Computed values

Task: estimate the LAK on r2SCAN geometries result for Ga-site-doped GaN (P63mc, [Ti]/([Ti]+[Ga]) = 2.78%, N_Ti = 1.2×10²¹ cm⁻³) (neutral dopant superlattice, lattice fixed at the undoped r2SCAN value, Cs site, without SOC) (remark: not checked against measurements; another form is close in energy, and other methods may prefer it; dopant states pin the Fermi level, so the carrier count is an estimate).
Answer: mean energy of the lowest majority-spin Ti d level in the conduction band (above the valence band edge) 3.03 eV, bottom of the lowest majority-spin Ti d level in the conduction band (above the valence band edge) 3.00 eV, top of the lowest majority-spin Ti d level in the conduction band (above the valence band edge) 3.09 eV, filling of the lowest majority-spin Ti d level in the conduction band 94 % and share on Ti of the lowest majority-spin Ti d level in the conduction band 84 %

Task: estimate the HSE06 on r2SCAN+rVV10 geometries result for perovskite-phase BaTiO3 with Sr occupying 2 of the Ba sites and Hf occupying 2 of the Ti sites in 8 formula units (one special quasirandom structure, stress-free, monoclinic Cm) (remark: not checked against measurements).
Answer: computed band gap 3.97 eV

Q: What does LAK on r2SCAN geometries give for a Ga atom (bonded to 5 O; to 4 O without the defect; 3.44 Å from the defect) at interstitial H (charge -1; as a hydroxyl; nearest metals Ga at 2.3 Å, Ga at 2.5 Å, Ga at 2.6 Å, Ga at 2.7 Å and Ga at 2.7 Å) in a-InGaO (In:Ga = 1:5) (remark: such values missed their lab check; a learned potential made the glass; metals trap two of the electrons, and in HSE06 such forms are almost never as stable as charge +1; includes a lasting rearrangement of the glass)?
A: The quadrupole coupling C_Q of ⁷¹Ga is -8.7 MHz.

Task: estimate the r2SCAN-D4//ωB97X-D3(BJ) result for the pre-reactive complex for gas-phase ligand exchange between RhCl(CO)2 and SiF4 to form RhF(CO)2 and SiClF3 (spin singlet) (remark: not checked against measurements).
Answer: enthalpy at 298 K relative to the separated reactants -39.0 kJ/mol

Q: What does BEEF-vdW on rev-vdW-DF2 geometries give for an ordered monolayer of C6H6O (R-OH → RO* + ½ H2, R = phenyl) on bare Ir(111) substrate (areal density 3.93 nm⁻², 2-molecule supercell) (remark: this kind of calculation missed its lab check; such changes were mostly too negative; a ring has leant over, and binds through its carbons)?
A: The change in work function on coating is -1.09 eV.

Q: What does GGA-PBEsol give for Ruddlesden-Popper Sr4Ti3O10 with 2 Ti replaced by Sn per 2 formula units (minimum-energy arrangement found, unstressed, space group P21/c, Ruddlesden-Popper parent axes a ≤ b) (remark: the same calculation in r2SCAN+rVV10 missed its lab check; the Ruddlesden-Popper cell can't hold tilts that may lower it; functionals give different space groups)?
A: The soft-mode frequency along a is 74 cm-1, the soft-mode frequency along b is 74 cm-1, the soft-mode frequency along c is 180 cm-1, the soft-mode share of the ionic permittivity along a is 0.14, the soft-mode share of the ionic permittivity along b is 0.14 and the soft-mode share of the ionic permittivity along c is 0.12.

Task: estimate the PBEsol ΔSCF on r2SCAN+rVV10 geometries result for a Cl atom (bonded to W, and to 3 Mo of the surface; one of 2 alike) of intact adsorbed WOCl4 on adsorbate-free Mo(110) (0.89 nm⁻² coverage) (remark: its lab check passed, but had no case like this; partly dissociated, with a bond stretched by over 18%; at best metastable, as a reacted form is lower).
Answer: core-level Cl 2p3/2 binding energy (from the Fermi level, calibrated to one measured line) 199.52 eV

Task: estimate the r2SCAN + transition-state theory with a kT/h prefactor result for V_O close to an interface of Si(001)/SiO2/La-doped HfO2 (1.0 Å into the amorphous HfO2 from interface 2, the first interface of SiO2 with HfO2, total charge +1, reaction: H in the O vacancy → the vacancy + H on a nearby anion) (remark: one path at one site in one model; not checked against measurements).
Answer: log10 of the zero-point-corrected forward rate per second (at 125 °C) -5.6, log10 of the zero-point-corrected forward rate per second (at 400 °C) 2.2, log10 of the zero-point-corrected reverse rate per second (at 125 °C) 8.0 and log10 of the zero-point-corrected reverse rate per second (at 400 °C) 10.3

Task: estimate the HSE06-D3(BJ)//r2SCAN+rVV10 result for the etch step COF2(g) → COF (near the surface, with no covalent bond to it) + F (on 3 Mo) (COF2 breaking its C-F bond) on monolayer MoS2, with one top S in 16 missing (1.40 nm² cell) (remark: its electronic state is in doubt; its k-points omit Γ, so the gap may be too wide).
Answer: computed gap of the thin slab with its surface states (at the transition state) 1.16 eV

Q: What does PBEsol on HSE06 geometries give for the complex formed by a substitutional Al dopant and a substitutional Se dopant in elemental silicon (Si) (charge 0, spin 1/2, about C3v symmetry, nucleus: Si with 4 Si at 2.36 Å, 3.7 Å from the atom with the most spin, mean of 6 alike) (remark: probably depends on the cell's size)?
A: The net spin on the atom (in its Voronoi cell) is 0.013 electrons.

Q: What does binary-encounter-Bethe (BEB) theory on Hartree-Fock orbitals with an ωB97M-V threshold give for gaseous InMeBr (name: bromo(methyl)indium) (remark: this method missed its lab check)?
A: The peak total electron-impact ionization cross section is 11.4 Å².

Task: estimate the r²SCAN result for an extra Zn atom in amorphous Ti47N33O20 (relaxed from the largest voids, mean over sites) (remark: a learned potential made the glass).
Answer: Bader charge of Zn (at the easiest hop's saddle) 0.67 e, Bader volume of Zn (at the easiest hop's saddle) 12.2 Å³, magnetic moment of Zn (at the easiest hop's saddle) 0 μB and distance from Zn to its nearest atom (at the easiest hop's saddle) 1.96 Å

Task: estimate the r²SCAN result for a Ga atom (bonded to 4 O; 2.57 Å from the defect) at an O vacancy (charge +2; the missing O was bonded to 2 Ga and 1 Zn; nearest metals Ga at 1.7 Å, Ga at 2.0 Å, Zn at 2.3 Å, Ga at 2.6 Å and Ga at 2.7 Å) in a-GaZnO (Ga:Zn = 1:1) (remark: not checked against measurements; a learned potential made the glass; without the cell's charged background, about 0.2 eV higher per unit of positive charge; with the core hole its sign may differ).
Answer: initial-state Ga 1s binding-energy shift (relative to its element's mean in the defect-free film) 0.16 eV and initial-state Ga 1s binding-energy shift (relative to the same atom without the defect) 0.44 eV

Q: What does r²SCAN give for cubic cuprous iodide (CuI) (space group F-43m) (sheared along [11-2] on (111), cell otherwise free to relax) (remark: on a k-mesh that may miss the band edges)?
A: The computed band gap (at 0% shear strain) is 1.68 eV, the computed band gap (at 1.4% shear strain) is 1.66 eV, the computed band gap (at 3.5% shear strain) is 1.64 eV, the computed band gap (at 7% shear strain) is 1.62 eV, the computed band gap (at 10.5% shear strain) is 1.60 eV and the computed band gap (at 14% shear strain) is 1.60 eV.

Q: What does optB86b-vdW on r2SCAN geometries give for solute Cd atoms in cubic RuTi (space group Pm-3m) (chemical potentials bounded by the elemental phases or spontaneous vacancy formation, competing compounds not considered) (remark: the same calculation in r2SCAN missed its lab check; this route is in doubt)?
A: The equilibrium activation energy of diffusion by Ru vacancies, from its most stable site (Ru-rich) is 8.60 eV and the equilibrium activation energy of diffusion by Ru vacancies, from its most stable site (Ti-rich) is 4.94 eV.

Task: estimate the HSE result for the complex formed by a Cl dopant on a C site and a P dopant on a C site in 4H-carborundum (space group P63mc) (most stable geometry for each charge state) (remark: a charge isn't stable at this strain; not checked against measurements).
Answer: change in formation energy at -2% biaxial strain in the (001) plane (charge -1, Fermi level at the valence band top) 1302 meV

Q: What does HSE give for the complex formed by a Mn dopant on a Ga site and a Sc dopant on a Ga site in gallium mononitride (GaN) (charge 0, spin 2, about Cs symmetry, nucleus: Ga with 4 N at 1.92 to 1.95 Å, 3.22 Å from the atom with the most spin, mean of 2 alike)?
A: The quadrupole coupling eQVzz/h of ⁶⁹Ga is 3.11 MHz, the field-gradient asymmetry η is 0.74, the net spin on the atom (in its Voronoi cell) is 0.012 electrons, the net s spin on the atom (in its PAW sphere) is 0.003 electrons, the net p spin on the atom (in its PAW sphere) is 0.005 electrons and the net d spin on the atom (in its PAW sphere) is 0.003 electrons.

Task: estimate the HSE result for O vacancy with added H near the amorphous SiO2/amorphous InGaZnO4 interface (a-InGaZnO4 side of interface 2, d = 2.2 Å) (remark: one site in one model; includes a wider rearrangement of the stack; an unsure charge correction; a lower structure may be missing; the passivant doesn't stay bonded at the defect; not checked against measurements).
Answer: binding energy (positive if bound) relative to interstitial H 6.0 Å into the amorphous InGaZnO4 (Fermi level at the VBM of amorphous InGaZnO4) 0.51 eV and binding energy (positive if bound) relative to interstitial H 6.0 Å into the amorphous InGaZnO4 (Fermi level at the CBM of amorphous InGaZnO4) 0.51 eV

Q: What does r²SCAN give for an O atom (bonded to 1 In and 2 Ga; 2.89 Å from the defect) at an O vacancy with one H 2.5 Å away (charge -1; as H on metal; the missing O was bonded to 3 In; the metals nearest to the vacant site are In at 1.6 Å, In at 1.9 Å, In at 2.2 Å, Ga at 3.2 Å and In at 3.5 Å) in a-InGaO (In:Ga = 1:1) (remark: not checked against measurements; a learned potential made the glass; metals trap two of the electrons, and in HSE06 such forms are almost never as stable as charge +1; without the cell's charged background, about 0.2 eV higher per unit of positive charge; with the core hole its sign may differ)?
A: The initial-state O 1s binding-energy shift (relative to its element's mean in the defect-free film) is -0.41 eV and the initial-state O 1s binding-energy shift (relative to the same atom without the defect) is -0.24 eV.

Task: estimate the PBEsol ΔSCF on r2SCAN+rVV10 geometries result for a C atom (in C2H5S; bonded to 2 H, C and S) of reacted EtSH (split into C3H8S (with CH3 from the slab, with no bond to the surface) and H (on O)) on OCH3-functionalized α-cristobalite SiO2(101) (4.9 groups/nm²) (0.61 nm⁻² coverage) (remark: not checked against measurements; other products may be lower).
Answer: core-level C 1s binding-energy shift (relative to C bonded to 2 H, C and S in gaseous EtSH) -1.21 eV

Q: What does RPBE//rev-vdW-DF2 give for CH3NCH2(ads) → CH3NCH(ads) + H(ads) on Al/Cu-terminated θ-CuAl2(101) (remark: not checked against measurements)?
A: The reaction energy (each species adsorbed separately) is 0.23 eV.

Q: What does r2SCAN on HSE06 geometries give for the complex formed by a Cl dopant on an O site and a N dopant on an O site in monoclinic zirconium oxide (space group P21/c) (charge -1, spin 1/2, on the O site with 4 Zr at a mean 2.21 Å and the O site with 3 Zr at a mean 2.09 Å, about C1 symmetry, nucleus: Cl with 3 Zr at 2.42 to 2.63 Å, 2 O at 2.63 to 2.69 Å and 1 N at 2.70 Å, part of the defect, 2.42 Å from the atom with the most spin)?
A: The quadrupole coupling eQVzz/h of ³⁵Cl is 10.5 MHz and the net spin on the atom (in its Voronoi cell) is 0.015 electrons.

Task: estimate the PBEsol on HSE06 geometries result for a Fe dopant on a La site in A-type lanthanum(III) oxide (charge +1, spin 3, about Cs symmetry, nucleus: La with 7 O at 2.32 to 2.73 Å, 3.38 Å from the atom with the most spin, mean of 2 alike) (remark: hardly checked against measurements for such a metal; not a gapped ground state in this method; the isotropic part lacks core polarization).
Answer: isotropic ¹³⁹La hyperfine coupling a 5.47 MHz and axial ¹³⁹La hyperfine coupling b (A∥ = a + 2b) 1.13 MHz

Task: estimate the r2SCAN+rVV10 result for the MoSi2N4/MoSi2N4 bilayer at 0° twist in AbBcBbA BcCaCcB registry (8 GPa pressure applied perpendicular to the layers, first letter is the lowest site, anion sites in capitals) (remark: not checked against measurements).
Answer: interlayer spacing between the facing atomic planes 2.600 Å, electrostatic potential step (vacuum above minus below) 331.3 mV, interlayer shear mode of rigid layers 31.8 cm-1, interlayer breathing mode of rigid layers 63.4 cm-1, mean electrostatic potential at the upper layer's atoms minus the lower's 322.8 mV and electron transfer from the lower layer to the upper -7.93 ×10¹² cm⁻²